Simulation summary

## Ge, chromium on a lattice site, at the measured lattice, charge -1, spin 3/2, about C3v symmetry, nucleus: Ge with 4 Ge at 2.43 to 2.45 Å, 6.12 Å from the atom with the most spin, mean of 3 alike
r2SCAN on HSE06 geometries results
remark: may be spin-contaminated; sensitive to the k-mesh; the isotropic part lacks core polarization
⁷³Ge isotropic HF parameter a: -3.47 MHz
⁷³Ge axial hyperfine parameter b (defined by A∥ = a + 2b): -0.06 MHz

## quartz-type GeO2, substitutional aluminum impurity at the germanium site, charge 0, spin 1/2, about C1 symmetry, nucleus: Ge with 4 O at 1.73 to 1.75 Å, 3.71 Å from the atom with the most spin
HSE results
remark: HSE06, which gave the structure, may spread the hole too far; the isotropic part lacks core polarization
⁷³Ge isotropic HF parameter a: 0.77 MHz
⁷³Ge axial hyperfine parameter b (defined by A∥ = a + 2b): -0.05 MHz